Computed values

Q: What does LAK on r2SCAN geometries give for the 36 Ga atoms in amorphous In-Ga-Zn oxide (In:Ga:Zn = 1:3:2) (defect-free, quenched sample 3) (remark: such values missed their lab check; a learned potential made the glass)?
A: The average absolute nuclear quadrupole coupling constant C_Q of ⁷¹Ga across all sites is 18.0 MHz, the average magnitude of C_Q(⁷¹Ga) for the 22 Ga atoms bonded to 4 O is 18.8 MHz and the average magnitude of C_Q(⁷¹Ga) for the 14 Ga atoms bonded to 5 O is 16.8 MHz.

Task: estimate the LAK on r2SCAN geometries result for the 14 Ga atoms in In-Ga-Zn oxide (amorphous, 3:1:1 metal atomic ratio) (defect-free quenched configuration #4) (remark: such values missed their lab check; a learned potential made the glass).
Answer: average absolute nuclear quadrupole coupling constant C_Q of ⁷¹Ga across all sites 20.0 MHz and average magnitude of C_Q(⁷¹Ga) for the 12 Ga atoms bonded to 4 O 21.3 MHz

Q: What does r2SCAN give for the 24 Ga atoms in a-InGaZnO4 cooled at a rate of 3 × 10¹² K/s (defect-free quenched configuration #1) (remark: such values missed their lab check; a learned potential made the glass)?
A: The average absolute nuclear quadrupole coupling constant C_Q of ⁷¹Ga across all sites is 16.4 MHz, the average magnitude of C_Q(⁷¹Ga) for the 15 Ga atoms bonded to 4 O is 18.7 MHz and the average magnitude of C_Q(⁷¹Ga) for the 9 Ga atoms bonded to 5 O is 12.5 MHz.

Q: What does LAK on r2SCAN geometries give for a-In-Ga-O (cation ratio In:Ga = 3:1) (free of defects) (remark: such values missed their lab check; a learned potential made the glass)?
A: The mean size of the quadrupole coupling C_Q of ⁷¹Ga (highest of 4 quenched samples) is 17.6 MHz and the scatter (1σ) of the mean size of the quadrupole coupling C_Q of ⁷¹Ga (over 4 quenched samples) is 1.1 MHz.

Q: What does r2SCAN give for the 16 Ga atoms in In-Ga-Zn oxide (amorphous, 4:2:3 metal atomic ratio) (defect-free quenched configuration #1) (remark: such values missed their lab check; a learned potential made the glass)?
A: The average absolute nuclear quadrupole coupling constant C_Q of ⁷¹Ga across all sites is 13.9 MHz, the average magnitude of C_Q(⁷¹Ga) for the 9 Ga atoms bonded to 4 O is 13.6 MHz and the average magnitude of C_Q(⁷¹Ga) for the 7 Ga atoms bonded to 5 O is 14.3 MHz.

Task: estimate the HSE06 on r2SCAN geometries result for the 12 Ga atoms in In-Ga-Zn oxide (amorphous, 3:1:2 metal atomic ratio) (defect-free quenched configuration #4) (remark: such values missed their lab check; a learned potential made the glass).
Answer: average absolute nuclear quadrupole coupling constant C_Q of ⁷¹Ga across all sites 17.0 MHz, average magnitude of C_Q(⁷¹Ga) for the 9 Ga atoms bonded to 4 O 16.0 MHz and average magnitude of C_Q(⁷¹Ga) for the 3 Ga atoms bonded to 5 O 20.0 MHz

Q: What does r2SCAN with semicore states give for the 24 Ga atoms in a-In-Ga-O (cation ratio In:Ga = 2:1) (defect-free quenched configuration #1) (remark: such values missed their lab check; a learned potential made the glass)?
A: The average absolute nuclear quadrupole coupling constant C_Q of ⁷¹Ga across all sites is 19.8 MHz, the average magnitude of C_Q(⁷¹Ga) for the 15 Ga atoms bonded to 4 O is 19.9 MHz and the average magnitude of C_Q(⁷¹Ga) for the 9 Ga atoms bonded to 5 O is 19.7 MHz.

Q: What does r2SCAN give for the 12 Ga atoms in In-Ga-Zn oxide (amorphous, 4:1:1 metal atomic ratio) (defect-free quenched configuration #2) (remark: such values missed their lab check; a learned potential made the glass)?
A: The average absolute nuclear quadrupole coupling constant C_Q of ⁷¹Ga across all sites is 16.2 MHz, the average magnitude of C_Q(⁷¹Ga) for the 7 Ga atoms bonded to 4 O is 17.2 MHz and the average magnitude of C_Q(⁷¹Ga) for the 5 Ga atoms bonded to 5 O is 14.7 MHz.

Task: estimate the LAK on r2SCAN geometries result for the 36 Ga atoms in amorphous In-Ga oxide (In:Ga = 1:1) (defect-free, quenched sample 1) (remark: such values missed their lab check; a learned potential made the glass).
Answer: average absolute nuclear quadrupole coupling constant C_Q of ⁷¹Ga across all sites 16.4 MHz, average magnitude of C_Q(⁷¹Ga) for the 21 Ga atoms bonded to 4 O 17.5 MHz and average magnitude of C_Q(⁷¹Ga) for the 13 Ga atoms bonded to 5 O 14.2 MHz

Q: What does LAK on r2SCAN geometries give for the 24 Ga atoms in a-Ga-Zn-O (cation ratio Ga:Zn = 1:2) (defect-free quenched configuration #1) (remark: such values missed their lab check; a learned potential made the glass)?
A: The average absolute nuclear quadrupole coupling constant C_Q of ⁷¹Ga across all sites is 14.8 MHz, the average magnitude of C_Q(⁷¹Ga) for the 21 Ga atoms bonded to 4 O is 14.7 MHz and the average magnitude of C_Q(⁷¹Ga) for the 3 Ga atoms bonded to 5 O is 15.1 MHz.